Q: What does r2SCAN give for hexagonal SnPd6Ca (No. 187)?
A: The unscreened plasma energy of free electrons is 3.03 eV, the least unscreened plasma energy over polarisations is 2.76 eV, the lowest plasmon is 8.34 eV, the plasmonic quality −ε1/ε2 at 633 nm is 0.43, the sunlight absorbed by an opaque piece is 38 % and the daylight through a 10 nm film is 28 %.